When an O atom (bonded to 2 In and 2 Zn; 3.95 Å from the defect) at an O vacancy (charge 0; the missing O was bonded to 1 In, 2 Ga and 1 Zn; nearest metals In at 1.6 Å, Ga at 1.7 Å, Ga at 2.3 Å, Zn at 2.8 Å and Ga at 3.4 Å) in a-InGaZnO (In:Ga:Zn = 2:3:1) is calculated with r2SCAN (remark: not checked against measurements; a learned potential made the glass; with the core hole its sign may differ), the initial-state O 1s core-level shift (CLS) from the mean O binding energy in the defect-free film is -0.05 eV and the O 1s BE shift (initial state only, same atom, defective minus pristine) is 0.01 eV.